DFT results

| Crystal | Space group | System | Functional | Lowest zone-centre optic mode frequency (negative when imaginary) [cm-1] |
|---|---|---|---|---|
| trigonal selenium | - | -0.8% isotropic strain within the (0001) plane | optB88-vdW | 117.3 |
| tetragonal GeBiSbTe4 | I-4m2 | - | DFT (LDA) | -104.3 |